Relaxed structures from a DFT study of Ru(Me-amd)2(CO)2 adsorbed on Ru(10-15) precovered with 23.6 B per nm²

They can include metastable forms and reference structures, such as a clean host or a free molecule. Learned potentials proposed many of the starting structures, and made any amorphous part.

A slab (B40C10H18N4O2Ru101), relaxed in rev-vdW-DF2 with the first 50 atoms held:
175
Lattice="14.2115 0 0 -6.4626 11.9131 0 0 0 30" pbc="T T F"
Ru 7.378 0.919 6
Ru 6.086 3.301 6
Ru 4.793 5.684 6
Ru 3.501 8.067 6
Ru 2.208 10.449 6
Ru 0.273 0.148 6.134
Ru -1.02 2.53 6.134
Ru -2.312 4.913 6.134
Ru -3.605 7.296 6.134
Ru -4.897 9.678 6.134
Ru 4.793 1.058 6.803
Ru 3.501 3.441 6.803
Ru 2.208 5.824 6.803
Ru 0.916 8.206 6.803
Ru -0.377 10.589 6.803
Ru 11.899 0.287 6.937
Ru 10.607 2.67 6.937
Ru 9.314 5.053 6.937
Ru 8.022 7.435 6.937
Ru 6.729 9.818 6.937
Ru 2.208 1.198 7.607
Ru 0.916 3.581 7.607
Ru -0.377 5.963 7.607
Ru -1.669 8.346 7.607
Ru -2.962 10.729 7.607
Ru 9.314 0.427 7.741
Ru 8.022 2.81 7.741
Ru 6.729 5.192 7.741
Ru 5.437 7.575 7.741
Ru 4.144 9.957 7.741
Ru -0.377 1.338 8.411
Ru -1.669 3.72 8.411
Ru -2.962 6.103 8.411
Ru -4.254 8.485 8.411
Ru -5.547 10.868 8.411
Ru 6.729 0.567 8.544
Ru 5.437 2.949 8.544
Ru 4.144 5.332 8.544
Ru 2.852 7.714 8.544
Ru 1.559 10.097 8.544
Ru 11.25 1.477 9.214
Ru 9.957 3.86 9.214
Ru 8.665 6.242 9.214
Ru 7.372 8.625 9.214
Ru 6.08 11.008 9.214
Ru 4.144 0.706 9.348
Ru 2.852 3.089 9.348
Ru 1.559 5.471 9.348
Ru 0.267 7.854 9.348
Ru -1.026 10.237 9.348
Ru 8.666 1.615 9.954
Ru 7.384 3.977 9.985
Ru 6.047 6.348 9.981
Ru 4.747 8.766 10.028
Ru 3.488 11.146 10.005
Ru 1.552 0.813 10.086
Ru 0.279 3.213 10.086
Ru -1.061 5.639 10.108
Ru -2.342 7.972 10.145
Ru -3.6 10.381 10.114
Ru 0.919 11.31 10.743
Ru 6.043 1.703 10.832
Ru 4.835 4.191 10.833
Ru 2.215 8.922 10.844
Ru 11.859 3.368 10.941
Ru 3.497 6.54 10.89
Ru 7.989 10.466 10.95
Ru 13.175 0.989 10.98
Ru 10.559 5.715 11.02
Ru 9.22 8.091 10.991
Ru 3.435 1.822 11.618
Ru 2.147 4.289 11.598
Ru 0.845 6.622 11.585
Ru 6.622 8.206 11.628
Ru -1.672 11.385 11.644
Ru 10.665 1.168 11.693
Ru 9.374 3.433 11.742
Ru 7.989 5.852 11.704
Ru -0.412 9.015 11.72
Ru 5.413 10.679 11.707
B 7.942 1.459 11.916
Ru 0.94 2.054 12.292
Ru -0.404 4.395 12.302
Ru -3.12 9.17 12.388
Ru -4.292 11.581 12.45
Ru 6.834 3.457 12.59
Ru -1.643 6.783 12.575
Ru 2.884 11.044 12.591
B 4.746 3.146 12.684
B 3.935 4.896 12.657
B 2.318 7.744 12.661
B 0.826 10.523 12.654
Ru 4.223 8.663 12.951
Ru 5.667 6.094 13.123
Ru 7.416 11.743 13.178
Ru 11.245 4.473 13.424
Ru 8.311 9.25 13.358
Ru 12.827 2.165 13.534
B 9.074 4.808 13.468
Ru 9.686 6.873 13.507
B 7.572 7.234 13.548
Ru 5.104 1.273 13.691
B 10.731 2.321 13.676
B 6.239 8.288 13.741
B -1.415 8.641 13.739
B -2.519 11.274 13.729
B 10.894 0.546 13.767
Ru 8.707 1.46 13.821
B 6.115 10.037 13.77
Ru 3.005 3.198 13.936
B 1.229 4.277 13.886
Ru 2.602 5.974 13.908
B 2.972 1.052 13.972
B 7.557 5.497 13.957
Ru 0.551 7.832 13.994
B 0.329 5.734 14.098
B 9.558 3.389 14.239
Ru -0.476 10.553 14.197
B 4.472 10.694 14.186
B 1.575 11.221 14.298
B 4.533 4.658 14.388
B 2.568 8.288 14.354
B 6.773 2.481 14.518
B 0.662 2.738 14.528
B 7.913 3.859 14.537
B -0.438 4.052 14.458
B -2.825 7.908 14.49
B -4.2 8.832 14.464
B 1.562 0.061 14.575
B 6.889 0.676 14.553
B 6.256 4.353 14.567
B -1.301 5.46 14.604
B -2.701 6.26 14.572
B -2.653 9.64 14.562
B 3.052 9.964 14.56
B -4.255 10.477 14.568
B 5.791 11.61 14.672
B 1.453 9.551 14.859
B 0.171 1.096 14.961
B 1.872 1.647 15.293
O 6.063 11.868 16.078
C 13.638 0.647 16.282
H 4.337 1.787 16.519
H 7.761 9.648 16.579
N 2.211 1.732 16.804
H 2.318 4.985 16.794
H 3.638 0.203 16.942
C 3.579 1.283 17.143
H 3.713 3.942 17.078
C 1.819 2.986 17.394
C 2.709 4.182 17.445
H 8.95 8.729 17.525
C 8.175 9.514 17.587
Ru 0.369 0.823 17.924
N 0.633 2.886 17.898
H -1.077 4.061 17.869
N -5.496 10.763 18.059
H 3.783 1.461 18.205
H 7.359 9.143 18.238
H 0.404 4.96 18.324
C -0.127 4.002 18.423
H 2.777 4.577 18.47
C 13.061 0.549 18.89
H -3.457 9.112 18.853
C -4.642 10.893 19.083
N 1.872 0.24 19.494
O 12.085 0.39 19.506
H -0.364 3.815 19.48
C -3.866 9.743 19.655
H -4.52 9.106 20.273
H -3.039 10.092 20.284
H 3.799 0.441 20.399
C 2.733 0.699 20.556
H 2.672 1.796 20.62
H 2.439 0.301 21.545

A slab (B40C10H18N4O2Ru101), relaxed in rev-vdW-DF2 with the first 50 atoms held:
175
Lattice="14.2115 0 0 -6.4626 11.9131 0 0 0 30" pbc="T T F"
Ru 7.378 0.919 6
Ru 6.086 3.301 6
Ru 4.793 5.684 6
Ru 3.501 8.067 6
Ru 2.208 10.449 6
Ru 0.273 0.148 6.134
Ru -1.02 2.53 6.134
Ru -2.312 4.913 6.134
Ru -3.605 7.296 6.134
Ru -4.897 9.678 6.134
Ru 4.793 1.058 6.803
Ru 3.501 3.441 6.803
Ru 2.208 5.824 6.803
Ru 0.916 8.206 6.803
Ru -0.377 10.589 6.803
Ru 11.899 0.287 6.937
Ru 10.607 2.67 6.937
Ru 9.314 5.053 6.937
Ru 8.022 7.435 6.937
Ru 6.729 9.818 6.937
Ru 2.208 1.198 7.607
Ru 0.916 3.581 7.607
Ru -0.377 5.963 7.607
Ru -1.669 8.346 7.607
Ru -2.962 10.729 7.607
Ru 9.314 0.427 7.741
Ru 8.022 2.81 7.741
Ru 6.729 5.192 7.741
Ru 5.437 7.575 7.741
Ru 4.144 9.957 7.741
Ru -0.377 1.338 8.411
Ru -1.669 3.72 8.411
Ru -2.962 6.103 8.411
Ru -4.254 8.485 8.411
Ru -5.547 10.868 8.411
Ru 6.729 0.567 8.544
Ru 5.437 2.949 8.544
Ru 4.144 5.332 8.544
Ru 2.852 7.714 8.544
Ru 1.559 10.097 8.544
Ru 11.25 1.477 9.214
Ru 9.957 3.86 9.214
Ru 8.665 6.242 9.214
Ru 7.372 8.625 9.214
Ru 6.08 11.008 9.214
Ru 4.144 0.706 9.348
Ru 2.852 3.089 9.348
Ru 1.559 5.471 9.348
Ru 0.267 7.854 9.348
Ru -1.026 10.237 9.348
Ru 8.669 1.611 9.96
Ru 7.389 3.989 9.989
Ru 6.051 6.37 10.002
Ru 4.752 8.771 10.042
Ru 3.474 11.152 10.033
Ru 1.551 0.837 10.092
Ru 0.296 3.205 10.081
Ru -1.06 5.647 10.1
Ru -2.35 7.955 10.127
Ru -3.596 10.38 10.101
Ru 6.055 1.72 10.841
Ru 4.833 4.208 10.82
Ru 2.257 8.946 10.836
Ru 0.886 11.282 10.848
Ru 11.841 3.337 10.947
Ru 3.517 6.544 10.919
Ru 8.025 10.464 10.913
Ru 13.162 1.004 10.956
Ru 10.588 5.723 11.025
Ru 9.26 8.107 10.966
Ru 3.457 1.858 11.589
Ru 2.182 4.287 11.588
Ru 0.866 6.61 11.593
Ru 6.672 8.268 11.645
Ru -0.489 9.037 11.612
Ru -1.675 11.407 11.595
Ru 10.61 1.162 11.722
Ru 8.004 5.888 11.707
Ru 5.407 10.688 11.728
Ru 9.366 3.459 11.754
B 7.941 1.526 11.915
Ru -0.42 4.369 12.262
Ru 0.961 2.054 12.378
Ru -3.062 9.19 12.379
Ru -4.206 11.578 12.419
Ru 6.836 3.533 12.599
Ru -1.623 6.795 12.563
B 2.424 7.782 12.648
B 1.291 9.544 12.643
B 4.748 3.209 12.668
B 4.003 4.875 12.746
Ru 2.828 10.935 12.802
Ru 4.359 8.589 13.017
Ru 5.653 6.168 13.068
Ru 7.513 11.697 13.073
Ru 8.392 9.271 13.299
B 9.095 4.901 13.445
Ru 9.775 6.937 13.447
Ru 12.662 2.043 13.465
Ru 11.268 4.492 13.457
B 7.585 7.295 13.47
Ru 5.156 1.352 13.617
B 10.649 2.413 13.736
B 1.229 4.311 13.658
B -1.364 8.701 13.712
B 6.177 9.984 13.661
B -2.447 11.369 13.743
B 10.713 0.625 13.831
Ru 8.667 1.535 13.849
B 0.28 5.836 13.773
B 3.083 1.096 13.866
B 7.518 5.539 13.889
Ru 2.561 6.012 13.864
Ru 0.621 7.996 13.902
Ru -0.375 10.652 13.865
Ru 3.09 3.3 13.955
B 5.753 11.734 14.006
B 9.515 3.496 14.283
B 6.383 8.331 14.316
B 4.558 10.711 14.32
B 0.273 1.295 14.398
B -0.525 4.039 14.403
B -4.113 8.925 14.421
B 1.569 0.115 14.531
B -2.756 8.003 14.547
B -2.534 9.745 14.545
B 1.675 9.788 14.479
B -4.123 10.584 14.526
B 1.495 11.503 14.514
B 6.723 2.616 14.564
B 7.902 3.981 14.559
B 6.226 4.429 14.576
B -1.252 5.499 14.587
B -2.614 6.357 14.579
B 3.372 9.733 14.622
B 6.827 0.842 14.671
B 0.715 2.935 14.652
B 4.525 4.922 14.812
B 2.721 8.172 14.805
B 1.838 1.744 14.881
N 6.409 8.19 15.902
H 7.656 10.624 15.936
C 2.636 6.027 15.969
H 8.543 8.412 16.032
H 7.962 6.731 16.089
N 3.984 5.353 16.227
N 2.873 7.514 16.223
C 7.751 7.754 16.421
H 1.372 4.389 16.57
H 0.568 5.959 16.58
H 3.409 3.33 16.65
H 0.907 8.231 16.696
C 6.107 9.35 16.719
C 6.914 10.6 16.74
H 6.272 11.49 16.653
C 1.516 5.452 16.8
C 3.99 4.144 17.109
C 1.917 8.2 17.141
H 5.033 3.81 17.192
Ru 4.768 7.062 17.213
H 2.256 9.239 17.255
H 7.759 7.8 17.519
N 5.226 9.053 17.61
H 7.439 10.669 17.711
H 1.713 5.54 17.882
H 3.594 4.366 18.107
C 6.187 6.158 18.057
H 1.857 7.722 18.124
H 4.355 10.899 18.125
O 6.924 5.473 18.629
C 4.786 10.009 18.612
C 3.878 6.724 18.784
H 4.025 9.548 19.25
H 5.63 10.332 19.243
O 3.48 6.6 19.869

A slab (B40C10H18N4O2Ru101), relaxed in rev-vdW-DF2 with the first 50 atoms held:
175
Lattice="14.2115 0 0 -6.4626 11.9131 0 0 0 30" pbc="T T F"
Ru 7.378 0.919 6
Ru 6.086 3.301 6
Ru 4.793 5.684 6
Ru 3.501 8.067 6
Ru 2.208 10.449 6
Ru 0.273 0.148 6.134
Ru -1.02 2.53 6.134
Ru -2.312 4.913 6.134
Ru -3.605 7.296 6.134
Ru -4.897 9.678 6.134
Ru 4.793 1.058 6.803
Ru 3.501 3.441 6.803
Ru 2.208 5.824 6.803
Ru 0.916 8.206 6.803
Ru -0.377 10.589 6.803
Ru 11.899 0.287 6.937
Ru 10.607 2.67 6.937
Ru 9.314 5.053 6.937
Ru 8.022 7.435 6.937
Ru 6.729 9.818 6.937
Ru 2.208 1.198 7.607
Ru 0.916 3.581 7.607
Ru -0.377 5.963 7.607
Ru -1.669 8.346 7.607
Ru -2.962 10.729 7.607
Ru 9.314 0.427 7.741
Ru 8.022 2.81 7.741
Ru 6.729 5.192 7.741
Ru 5.437 7.575 7.741
Ru 4.144 9.957 7.741
Ru -0.377 1.338 8.411
Ru -1.669 3.72 8.411
Ru -2.962 6.103 8.411
Ru -4.254 8.485 8.411
Ru -5.547 10.868 8.411
Ru 6.729 0.567 8.544
Ru 5.437 2.949 8.544
Ru 4.144 5.332 8.544
Ru 2.852 7.714 8.544
Ru 1.559 10.097 8.544
Ru 11.25 1.477 9.214
Ru 9.957 3.86 9.214
Ru 8.665 6.242 9.214
Ru 7.372 8.625 9.214
Ru 6.08 11.008 9.214
Ru 4.144 0.706 9.348
Ru 2.852 3.089 9.348
Ru 1.559 5.471 9.348
Ru 0.267 7.854 9.348
Ru -1.026 10.237 9.348
Ru 8.659 1.62 9.948
Ru 7.378 3.987 9.981
Ru 6.046 6.351 9.98
Ru 4.753 8.77 10.024
Ru 3.485 11.135 10.006
Ru 1.547 0.842 10.107
Ru 0.26 3.233 10.127
Ru -1.042 5.588 10.141
Ru -2.34 7.977 10.135
Ru -3.589 10.367 10.108
Ru 6.044 1.707 10.836
Ru 4.814 4.194 10.836
Ru 2.227 8.92 10.831
Ru 0.919 11.303 10.759
Ru 3.51 6.546 10.88
Ru 8.003 10.457 10.931
Ru 13.167 0.995 10.953
Ru 11.867 3.353 10.984
Ru 10.565 5.712 11.016
Ru 9.245 8.106 10.98
Ru 3.466 1.84 11.611
Ru 2.151 4.309 11.631
Ru 0.862 6.631 11.615
Ru 6.63 8.212 11.627
Ru -0.416 9.012 11.616
Ru -1.637 11.39 11.632
Ru 10.594 1.143 11.665
Ru 9.35 3.441 11.732
Ru 7.997 5.867 11.706
Ru 5.417 10.681 11.709
B 7.933 1.494 11.908
Ru 0.957 2.034 12.369
Ru -1.649 6.83 12.429
Ru -3.026 9.158 12.393
Ru -4.242 11.535 12.402
Ru 6.817 3.489 12.591
Ru -0.458 4.388 12.569
B 2.441 7.716 12.593
Ru 2.841 11.02 12.624
B 4.705 3.235 12.716
B 3.942 4.947 12.682
B 0.776 10.447 12.697
Ru 4.255 8.703 12.987
Ru 5.665 6.138 13.12
Ru 7.491 11.688 13.121
Ru 12.588 2 13.322
Ru 8.366 9.236 13.331
B 9.029 4.832 13.432
Ru 11.184 4.487 13.451
Ru 9.76 6.863 13.484
B 7.616 7.242 13.525
Ru 5.119 1.341 13.649
B 10.61 2.398 13.681
B 1.281 4.451 13.689
B 6.292 8.309 13.749
B -2.515 11.286 13.658
B 10.662 0.583 13.79
B 3.026 1.073 13.779
Ru 8.649 1.487 13.835
B 6.102 10.029 13.758
B 7.522 5.515 13.94
B 0.161 5.912 13.895
Ru 2.62 6.071 13.923
Ru 0.474 7.976 13.936
Ru 3.015 3.323 14.039
B 5.698 11.705 14.048
B 0.235 1.405 14.333
B 9.5 3.451 14.319
B 2.528 8.306 14.306
Ru -0.537 10.629 14.255
B 4.456 10.692 14.293
B 1.498 11.314 14.29
B 4.523 4.755 14.448
B -2.756 7.848 14.362
B -4.148 8.824 14.407
B 1.52 0.093 14.528
B 6.725 2.537 14.544
B 6.829 0.725 14.608
B 7.873 3.902 14.556
B 6.234 4.399 14.582
B -2.652 9.699 14.597
B 3.085 9.943 14.601
B -4.284 10.483 14.555
B -1.345 5.155 14.721
B -1.296 6.932 14.672
B 1.842 1.717 14.841
B 0.806 3.058 14.79
B -1.284 8.687 14.776
B 1.472 9.641 14.782
B -2.865 6.096 15.042
O 0.156 3.561 15.972
C -0.854 4.396 16.028
H 8.841 6.558 16.137
H 12.148 1.629 16.195
N 10.883 6.059 16.548
H 9.168 4.851 16.555
H 10.623 1.001 16.847
C 9.435 5.892 16.784
H -4.331 8.524 17
C 11.534 1.573 17.104
C -2.745 7.106 17.342
N 11.228 2.91 17.547
H -2.777 9.256 17.456
Ru -1.876 4.658 17.632
C -3.443 8.397 17.63
H 9.199 6.085 17.837
H 12.105 0.999 17.86
N -1.628 6.705 17.855
H 8.876 1.711 18.163
H 0.301 7.344 18.279
H -0.948 8.607 18.521
C 10.401 3.169 18.574
C -0.725 7.536 18.624
C -0.557 3.922 18.654
H -3.755 8.426 18.687
C 9.343 2.206 19.026
N 10.656 4.356 19.099
O 0.29 3.476 19.318
H 8.563 2.713 19.607
H 9.783 1.419 19.661
H -0.782 7.251 19.686
H 8.817 5.052 19.937
C 9.891 4.928 20.18
H 10.289 5.926 20.414
H 9.952 4.33 21.109

A slab (B40Ru100), relaxed in rev-vdW-DF2 with the first 50 atoms held:
140
Lattice="14.2115 0 0 -6.4626 11.9131 0 0 0 30" pbc="T T F"
Ru 7.378 0.919 6
Ru 6.086 3.301 6
Ru 4.793 5.684 6
Ru 3.501 8.067 6
Ru 2.208 10.449 6
Ru 0.273 0.148 6.134
Ru -1.02 2.53 6.134
Ru -2.312 4.913 6.134
Ru -3.605 7.296 6.134
Ru -4.897 9.678 6.134
Ru 4.793 1.058 6.803
Ru 3.501 3.441 6.803
Ru 2.208 5.824 6.803
Ru 0.916 8.206 6.803
Ru -0.377 10.589 6.803
Ru 11.899 0.287 6.937
Ru 10.607 2.67 6.937
Ru 9.314 5.053 6.937
Ru 8.022 7.435 6.937
Ru 6.729 9.818 6.937
Ru 2.208 1.198 7.607
Ru 0.916 3.581 7.607
Ru -0.377 5.963 7.607
Ru -1.669 8.346 7.607
Ru -2.962 10.729 7.607
Ru 9.314 0.427 7.741
Ru 8.022 2.81 7.741
Ru 6.729 5.192 7.741
Ru 5.437 7.575 7.741
Ru 4.144 9.957 7.741
Ru -0.377 1.338 8.411
Ru -1.669 3.72 8.411
Ru -2.962 6.103 8.411
Ru -4.254 8.485 8.411
Ru -5.547 10.868 8.411
Ru 6.729 0.567 8.544
Ru 5.437 2.949 8.544
Ru 4.144 5.332 8.544
Ru 2.852 7.714 8.544
Ru 1.559 10.097 8.544
Ru 11.25 1.477 9.214
Ru 9.957 3.86 9.214
Ru 8.665 6.242 9.214
Ru 7.372 8.625 9.214
Ru 6.08 11.008 9.214
Ru 4.144 0.706 9.348
Ru 2.852 3.089 9.348
Ru 1.559 5.471 9.348
Ru 0.267 7.854 9.348
Ru -1.026 10.237 9.348
Ru 8.667 1.623 9.952
Ru 7.383 3.979 9.988
Ru 6.044 6.351 9.979
Ru 4.745 8.769 10.024
Ru 3.487 11.143 10.007
Ru 1.548 0.834 10.099
Ru 0.293 3.203 10.094
Ru -1.064 5.644 10.107
Ru -2.336 7.969 10.138
Ru -3.594 10.379 10.107
Ru 0.92 11.309 10.738
Ru 6.042 1.709 10.839
Ru 4.833 4.193 10.83
Ru 2.227 8.917 10.837
Ru 11.854 3.35 10.947
Ru 3.495 6.536 10.886
Ru 8.004 10.46 10.932
Ru 13.173 0.998 10.97
Ru 10.56 5.717 11.016
Ru 9.216 8.086 10.984
Ru 3.47 1.829 11.624
Ru 2.163 4.297 11.611
Ru 0.849 6.608 11.597
Ru 6.611 8.206 11.629
Ru -1.651 11.382 11.646
Ru 10.628 1.159 11.683
Ru 7.985 5.859 11.701
Ru -0.406 9.015 11.719
Ru 5.405 10.684 11.714
Ru 9.371 3.445 11.754
B 7.931 1.51 11.906
Ru -0.42 4.377 12.293
Ru 0.953 2.034 12.397
Ru -3.118 9.156 12.373
Ru -4.233 11.547 12.424
Ru 6.829 3.489 12.602
Ru -1.643 6.777 12.576
Ru 2.841 11.045 12.603
B 4.726 3.2 12.699
B 3.947 4.924 12.672
B 2.255 7.822 12.67
B 0.758 10.592 12.665
Ru 4.186 8.694 12.985
Ru 5.669 6.127 13.144
Ru 7.472 11.676 13.129
Ru 8.336 9.228 13.328
Ru 12.653 2.043 13.444
B 9.076 4.835 13.449
Ru 11.256 4.464 13.459
Ru 9.695 6.885 13.501
B 7.574 7.251 13.557
Ru 5.155 1.32 13.677
B 10.642 2.372 13.72
B 1.244 4.334 13.737
B 6.232 8.295 13.748
B -1.43 8.668 13.723
B -2.504 11.312 13.729
B 10.68 0.588 13.805
B 3.053 1.079 13.829
Ru 8.659 1.487 13.828
B 6.047 10.004 13.76
Ru 2.594 6.035 13.885
Ru 3.058 3.298 14.024
B 7.562 5.532 13.96
B 0.31 5.785 13.992
Ru 0.521 7.871 14.006
B 5.689 11.681 14.071
Ru -0.502 10.583 14.228
B 9.514 3.437 14.283
B 4.418 10.69 14.297
B 1.539 11.249 14.315
B 0.251 1.299 14.415
B -0.47 4.077 14.439
B 4.551 4.724 14.432
B 2.531 8.316 14.378
B -2.829 7.931 14.491
B -4.2 8.859 14.472
B -2.667 9.668 14.547
B -4.282 10.509 14.532
B 1.533 0.091 14.553
B 6.876 0.709 14.621
B 6.754 2.542 14.559
B 7.901 3.915 14.563
B 6.266 4.398 14.591
B -1.288 5.5 14.611
B -2.7 6.28 14.578
B 3.001 9.994 14.613
B 0.732 2.927 14.685
B 1.836 1.712 14.9
B 1.41 9.575 14.896
